Calculations on ordered MgSe0.5Te0.5 (space group I-42d) ((001) biaxial strain, ε = -1.2%) with PBEsol+SOC yield a calculated band gap of 2.10 eV. Calculations on B3N2P (space group I-4m2) ((110) biaxial strain, ε = +1.5%) with DD-r2SCANH yield a calculated band gap of 2.16 eV.